compound; case; theory; remark; result
amorphous InGaZnO₄; O atom (bonded to 1 In, 1 Ga and 2 Zn at 1.91 to 2.35 Å), quenched structure 7, no defects; LAK on r2SCAN geometries; "such values missed their lab check; a learned potential made the glass"; nuclear quadrupole coupling constant C_Q of ¹⁷O -1.21 MHz
amorphous In-Ga-Zn oxide (In:Ga:Zn = 10:1:1); "O atom (bonded to 4 In; 3.55 Å from the defect) at an O vacancy (charge +2; the missing O was bonded to 3 In; nearest metals In at 1.7 Å, In at 2.3 Å, In at 2.4 Å, In at 3.1 Å and In at 3.3 Å)"; r2SCAN; "such values missed their lab check; a learned potential made the glass; includes a lasting rearrangement of the glass"; "nuclear quadrupole coupling constant C_Q of ¹⁷O 0.69 MHz; EFG asymmetry parameter η 0.33"